Compound, Symmetry, Case, Theory, Remark, Result
O_i in amorphous InGaZnO4 generated with a cooling rate of 270 K/ps, -, "at a site where it rests at charge 0 as a peroxide ion, with O bonded to Ga at 2.05 Å, and O bonded to Zn at 1.98 Å, In at 2.28 Å, In at 2.29 Å, Fermi level at the conduction band minimum, against ½O2", hybrid DFT (HSE06), "a learned potential made the glass; not checked against measurements, and a related check on crystals missed; a single hole may be bound too weakly; one site in one model; includes a lasting rearrangement of the glass; a lower form of another sort isn't counted", energy required to form the defect in charge state -1 0.49 eV
Ru, P6_3/mmc, Ge on a lattice site (Ge_Ru), PBEsol + defect scattering theory, -, orientationally averaged specific residual resistivity (dilute limit) 7.74 μΩ cm per at.%
reaction Al(N(CH3)2)3* + Ti(N(CH3)2)2Cl2* → Al(N(CH3)2)3Cl* + Ti(N(CH3)2)2Cl* on Al-terminated Al3Ti(110), -, -, optB88-vdW//rev-vdW-DF2, "the same calculation in rev-vdW-DF2 missed its lab check; close to its periodic image, so may depend on the cell's size; a much lower path may exist", activation energy E_a (reference: reactants adsorbed separately) 1.37 eV
β-N4Si3, P6_3/m, "Ti interstitial defect (Ti_i), charge 0, spin 1, about Ci symmetry, nucleus: Ti with 6 N at 2.44 to 2.46 Å and 6 Si at 2.71 to 2.81 Å, part of the defect and with the most spin", r2SCAN on HSE06 geometries, not checked against measurements; this charge is never the stable one, nuclear quadrupole coupling constant C_Q of ⁴⁷Ti 27.5 MHz
a free-standing (001) film of 6 cation layers cut from polar orthorhombic (Pca21) Hf0.5Zr0.5O2, -, "polar axis c, Hf and Zr in alternate planes, 1×2 cell, with 2 × (OH⁻ added on the positive face and H⁺ added on the negative face), doped with 1 Ti for Hf per 53 Å² cell, dopants in the outermost cation layer at the polarization's negative face", LDA on r2SCAN+rVV10 geometries, the same calculation in r2SCAN+rVV10 missed its lab check, dopant segregation energy from the center of the film (negative when segregation is favored) -0.645 eV per Ti
gaseous Mo(CO)3(PMe3), -, name: tricarbonyl(trimethylphosphine)molybdenum, ωB97M-V//ωB97X-D3(BJ), -, cation relaxation energy (E_relaxed − E_neutral geometry) -0.41 eV; change in anion energy upon geometry optimization from the neutral structure -0.07 eV
acac_ad + NH3_ad → Hacac_ad + NH2_ad on the (111) surface of Cu, -, "Hacac: acetylacetone (enol), acac: acetylacetonate", harmonic transition-state theory on optB88-vdW//rev-vdW-DF2, the same calculation in rev-vdW-DF2 missed its lab check on barriers, "log10 of the reverse rate constant in s⁻¹ at 300 °C, per site at unit coverages 10.1"
H-terminated Si(111) with one H per top-layer Si atom, -, "etch step (*Si)3SiF + HCl(g) → (*Si)2SiClF + *SiH (HCl breaking the Si-Si back bond), A = 1.15 nm² per surface cell", rev-vdW-DF2//r2SCAN+rVV10, r2SCAN+rVV10 missed its lab check on barriers, "activation energy E_a, referenced to the adsorbed state 1.68 eV; TS energy relative to separated reactants 1.47 eV; reverse barrier 1.60 eV"
chlorine adsorption system on fcc aluminum (111) with one adsorbed atom per cell, -, surface cell area 111 Å², DFT (r2SCAN), not checked against measurements, share of surface-reflected electrons that conserve k∥ 0.93; R_inter (fraction of electrons reflected into another band) 0.04
hexagonal La2O3, -, "substitutional Al on the La site (Al_La), charge 0, atom: O with 5 La at 2.40 to 2.84 Å, 3.6 Å from the defect", r2SCAN ΔSCF, such values missed their lab check, "O 1s XPS chemical shift vs. the equivalent site in the defect-free crystal -0.26 eV; O 1s BE shift referenced to the mean over O sites in the pristine host -0.52 eV; initial-state term of ΔE_B(O 1s) (defective minus perfect crystal, same site) -0.34 eV; ΔE_B(O 1s) due to final-state effects (vs. the same site in the pristine host) 0.08 eV"
wurtzite AlN co-doped with Ca (16.7% of cation sites) and V (8.33% of cation sites), -, "zero stress, one Al36Ca8V4N48 special quasirandom structure (SQS)", r2SCAN+rVV10, -, effective CN of N 3.5; average bond length of N 1.901 Å
a-Al2O3 slab with 7.2 surface OH per nm², -, "reaction O-H* + GeCl4 → O-GeCl3* + HCl, surface cell area 1.11 nm², p = 10 Pa", transition-state theory on r2SCAN+rVV10, not checked against measurements; one patch of a glass that a learned potential made; the slab has a lower form, "E_a for desorption of the gaseous product (Arrhenius, 250 °C) 0.33 eV; log10 A (s⁻¹) for desorption of the gaseous product at 250 °C 14.4; log10 k_des (k_des in s⁻¹) for the gaseous product at 250 °C 11.2"
ZrO2 (Pca2₁), -, "film orientation (101), biaxial strain ε = +2%", r2SCAN+rVV10, -, mean net Bader charge of Zr 2.69 e; mean net Bader charge of O -1.35 e
an isolated pair of neutral Tc and Ta atoms, -, "lowest electronic state found, spin-unrestricted", scalar-relativistic r2SCAN, -, excess of α over β electrons at an interatomic distance of 0.35 Å 0.00; excess of α over β electrons at an interatomic distance of 0.4 Å 2; excess of α over β electrons at an interatomic distance of 0.45 Å 2; excess of α over β electrons at an interatomic distance of 0.5 Å 2; excess of α over β electrons at an interatomic distance of 0.6 Å 2; excess of α over β electrons at an interatomic distance of 0.7 Å 2
one Na atom on free-standing graphene with a single C vacancy, -, where it lands, r2SCAN+rVV10, this method missed its lab check, out-of-plane distance from the centre plane of the sheet 2.16 Å
Ti(CH3CH(CH3)O)3 adsorbed on Si/Ti-terminated Ti5Si3(0001), -, -, rev-vdW-DF2, this method missed its lab check; the program warned about an electronic state, "formation energy taking Ti(s), CH4(g), H2O(g) and H2(g) as the reference states -0.45 eV"
amorphous gallium-zinc oxide (2:1 Ga:Zn), -, "O atom (bonded to 2 Ga and 1 Zn; 2.89 Å from the defect) at an O vacancy (charge 0; the missing O was bonded to 3 Ga; nearest metals Ga at 1.4 Å, Ga at 1.6 Å, Ga at 2.3 Å, Ga at 3.4 Å and Zn at 3.4 Å)", DFT (r2SCAN), such values missed their lab check; a learned potential made the glass, oxygen-17 quadrupolar coupling C_Q 5.63 MHz; quadrupolar asymmetry 0.86
the gas-phase dissociation MoO(OEt) → MoO + OEt, -, -, ωB97M-V//ωB97X-D3(BJ), not checked against measurements; a structure keeps a stray imaginary mode, bond cleavage energy at 0 K 4.45 eV
"thermal ALD of TiSi2 on Si-terminated C54-TiSi2(111) from TiBr4, then SiH3N(CH3)2", -, "doses: 10 Pa for 2 s then 100 Pa for 10 s, with 5 s purges", a mean-field microkinetic model on r2SCAN+rVV10//rev-vdW-DF2 (worse than guessing on published processes), "this model missed its lab check; some by-products' volatility is assumed; saturation is unsure, as dense layers rebuild the surface; no growth of TiSi2, with solid SiC favoured; that may be false, as this functional puts deposition too far uphill", net Si GPC at 200 °C 0.00 atoms/nm²; net Ti GPC at 200 °C 0.00 atoms/nm²; net Si GPC at 300 °C 0.00 atoms/nm²; net Ti GPC at 300 °C 0.00 atoms/nm²
cleavage of adsorbed CCN into CN* and C* at the CsCl-type RuSi(110) surface terminated by Ru and Si atoms, -, -, optB88-vdW//rev-vdW-DF2, the same calculation in rev-vdW-DF2 missed its lab check, activation barrier relative to the adsorbed reactant 1.34 eV
amorphous indium-gallium oxide (1:5 In:Ga), -, "In atom (bonded to 5 O; 3.45 Å from the defect) at an O vacancy holding two H (charge 0; as two H on metals; the missing O was bonded to 1 In and 3 Ga; nearest metals Ga at 2.1 Å, Ga at 2.1 Å, In at 2.3 Å, Ga at 2.8 Å and In at 3.5 Å)", HSE06 on r2SCAN geometries, "such values missed their lab check, which had only other elements; a learned potential made the glass", ¹¹⁵In quadrupolar coupling constant C_Q 308 MHz
reaction Ta(N(CH3)2)* + H* → Ta* + HN(CH3)2* on N-terminated ε-TaN(10-11), -, -, RPBE//rev-vdW-DF2, "the saddle is only one stage's, and another may be higher; DFT didn't follow the whole path", activation energy E_a (reference: reactants adsorbed separately) 2.72 eV
amorphous indium-zinc oxide (1:2 In:Zn), -, "O atom (bonded to 2 In and 2 Zn; 3.68 Å from the defect) at an O vacancy (charge +2; the missing O was bonded to 1 In and 3 Zn; nearest metals Zn at 2.0 Å, Zn at 2.2 Å, In at 2.4 Å, Zn at 2.7 Å and Zn at 3.3 Å)", HSE06 on r2SCAN geometries, such values missed their lab check; a learned potential made the glass; includes a lasting rearrangement of the glass, oxygen-17 quadrupolar coupling C_Q 2.17 MHz
Mo5Si3, I4/mcm, "(100)-oriented surface, outer planes as cut: Mo2/Si2/Mo2/Mo2 at depths of 0.0/0.9/1.4/1.9 Å, axes: 9.7 × 9.7 × 4.9 Å", rev-vdW-DF2, not checked against measurements, work function Φ 4.20 eV
[Zn(NH3)(OH)(H2O)3]+ in water, -, "five-coordinate TBP, S = 0", ωB97M-V/SMD//B3LYP-D4 with no outer waters, -, IAO charge on Zn 1.54 e; intrinsic atomic orbital charge on the ammonia ligand 0.12 e; partial charge on the hydroxide ligand from intrinsic atomic orbital analysis -0.83 e; ⟨q_IAO⟩ of the H₂O ligands 0.05 e; charge of the most positive hydrogen atom in the intrinsic atomic orbital basis 0.436 e
sinoite (N2OSi2), -, "diffusion of interstitial Sn, path: the lowest for long-range travel along one line, charge +2", DFT-PBEsol, not checked against measurements, "lowest principal value of the elastic dipole difference, saddle point minus orientation-averaged ground state (positive = expansive) -4.9 eV; ΔP_2 (ΔP_1 ≤ ΔP_2 ≤ ΔP_3), principal values of the saddle-point elastic dipole minus the orientation-averaged ground-state dipole, positive = expansive -1.0 eV; maximum eigenvalue of the elastic dipole difference P_saddle − ⟨P_gs⟩, with ⟨ ⟩ the average over orientations (positive = expansive) 8.9 eV"
isolated slab with 3 metal-atom layers built from bulk ferroelectric Pca21 Hf0.5Zr0.5O2 in the (011) orientation, -, "polar c axis, alternating Hf/Zr layers, bare surfaces named for the polarization before relaxation", LDA on r2SCAN+rVV10 geometries, "not checked against measurements; the film left that phase as it relaxed, and what it became depends on the search", slab energy in excess of the bulk crystal divided by the total area of both surfaces 1.671 J/m^2; energy difference E − E_m (m: bulk monoclinic P21/c phase) 1346.5 meV per cation; E_vac at the face with positive polarisation charge referenced to E_vac at the face with negative polarisation charge -1.31 eV
otherwise H-passivated Si(110) surface, -, "reaction SiH2Cl2(g) → SiHCl2* + H* (dissociative adsorption; SiHCl2 goes to the Ge atom and H to the Si atom) at two bonded surface atoms (bare Si and bare Ge), lateral cell area of 1.25 nm²", RPBE//r2SCAN+rVV10, not checked against measurements, "adsorption energy prior to reaction, negative for binding 0.27 eV; energy of the product relative to the separated reactants -1.19 eV"
Si adatom on a FeB-type TiSi(010) surface terminated by both Si and Ti atoms, -, ideal bulk termination, DFT-PBEsol, not checked against measurements; this ideal face wouldn't be stable in equilibrium, effective energy of formation at 300 °C with respect to the bulk stoichiometric crystal -0.40 eV
"(In, H) co-doped anatase TiO2 (2 In_Ti + 2 H_i in 8 f.u.)", -, "energetically preferred among sampled configurations, mechanically free, P1 structure", r2SCAN+rVV10, not checked against measurements, O contribution to the valence band maximum 0.97; Ti contribution to the conduction band minimum 0.98
"SiHMe3 adsorbed on dried amorphous SiO2, with strained, exposed Si and 1.4 free OH per nm²", -, "not dissociated, surface concentration 0.69E14 cm-2", r2SCAN+rVV10, "one small patch, and a learned potential made the glass; the surface is metastable, as it has a lower form; at best metastable, as a reacted form is lower in r2SCAN+rVV10", shortest bond length between an H atom of the adsorbate and an Si atom of the surface 1.70 Å; largest change in silicon-hydrogen bond length on adsorption 0.067 Å; largest change in silicon-carbon bond length on adsorption -0.025 Å
gaseous SiH2=NH, -, name: silanimine, binary-encounter-Bethe (BEB) theory on Hartree-Fock orbitals with an ωB97M-V threshold, not checked against measurements, electron kinetic energy at the ionisation cross-section peak (E_peak) 68 eV